Q: What does r2SCAN+rVV10 give for Cs$_{3}$Nb$_{2}$Br$_{9}$ (P6$_{3}$/mmc)?
A: The formation energy from the elements is -1.56 eV per atom.

Task: estimate the r2SCAN+rVV10 result for recoil-free γ-ray resonance absorption by antimony-121 in Sb$_{2}$Se (P2$_{1}$/m).
Answer: average isomer shift relative to InSb -3.31 mm/s

Task: estimate the r²SCAN result for Zr5Te (C2/m).
Answer: mean Bader atomic volume of zirconium 21.4 Å3 and mean Bader atomic volume of tellurium 30.5 Å3

Task: estimate the r2SCAN+U result for Sr2TiF7 (P21/c).
Answer: distance to the convex hull 0.0 meV/atom and ρ 4.41 g/cm^3

Task: estimate the r²SCAN result for V$_{3}$SnC (Cmcm).
Answer: DOS at the Fermi level (SOC included) 0.39 per eV per atom

Q: What does r²SCAN give for LaIr4In2Ge4 (I-42m)?
A: The In 5s orbital occupancy per atom is 1.2, the mean energy of the filled indium 5s states measured from the Fermi level is -6.00 eV, the In 5p orbital occupancy per atom is 1.8, the mean energy of the filled indium 5p states measured from the Fermi level is -4.07 eV, the Ge 4s orbital occupancy per atom is 1.4 and the mean energy of the filled germanium 4s states measured from the Fermi level is -9.35 eV.

Task: estimate the r²SCAN result for PdAu$_{6}$Zn$_{8}$ (R$\bar{3}$).
Answer: 4d-projected local density of states at the Fermi level per eV per palladium atom 0.30, 5d-projected local density of states at the Fermi level per eV per gold atom 0.059 and 3d-projected local density of states at the Fermi level per eV per zinc atom 0.006

Task: estimate the r²SCAN result for SrCa$_{4}$Zn$_{2}$ (P2$_{1}$/m).
Answer: average net Bader charge per Sr atom 1.17 e, average net Bader charge per Ca atom 1.03 e and average net Bader charge per Zn atom -2.65 e

Task: estimate the r²SCAN result for Zn$_{2}$GeF$_{8}$ (C2/m).
Answer: VB1–VB2 splitting 0.00 eV

Task: estimate the r²SCAN result for CrRh$_{3}$As$_{4}$ (Pm).
Answer: C$_{46}$ -3.4 GPa

Task: estimate the r²SCAN result for BiGaZrO$_{5}$ (C2/c).
Answer: electron effective mass m* 1.10 m0

Q: What does r²SCAN give for Ag2AuZn5 (I4/mmm)?
A: The reflectivity for light of wavelength 450 nm is 67 %, the reflectivity for light of wavelength 550 nm is 70 %, the reflectivity for light of wavelength 633 nm is 73 % and the reflectivity for light of wavelength 650 nm is 73 %.

Task: estimate the r2SCAN+rVV10 result for Rb2MgCdAs2 (P-4m2).
Answer: first-order pressure coefficient of the electronic gap 97.1 meV/GPa, computed hydrostatic deformation potential of the gap (dE_g/dlnV) -2.78 eV, computed direct-gap volume deformation potential a$_{V}$ -3.26 eV and bulk modulus of elasticity 28.6 GPa

Task: estimate the r²SCAN result for Ca$_{3}$Rh$_{9}$Sn$_{3}$Si$_{2}$ (P$\bar{6}$2m).
Answer: formation energy from the elements -0.73 eV per atom

Q: What does r²SCAN give for BaPd$_{2}$As$_{2}$ (I4/mmm)?
A: The Ba 5p orbital occupancy per atom is 6.0, the mean energy of the filled barium 5p states measured from the Fermi level is -13.24 eV, the Pd 4d orbital occupancy per atom is 9.3, the mean energy of the filled palladium 4d states measured from the Fermi level is -3.05 eV, the As 4s orbital occupancy per atom is 1.7 and the mean energy of the filled arsenic 4s states measured from the Fermi level is -11.05 eV.

Task: estimate the r2SCAN+rVV10 shifted to the HSE06 gap result for CsGdS$_{4}$ (P4/nbm).
Answer: computed E$_{onset}$ − E$_{g}$ 0.83 eV, photon energy at which the direct absorption coefficient reaches 10 μm⁻¹ 3.43 eV, direct-transition absorption coefficient α(589 nm) 0.00 per μm and theoretical maximum power conversion efficiency of a 0.5 μm thick solar cell from direct absorption 4.4 %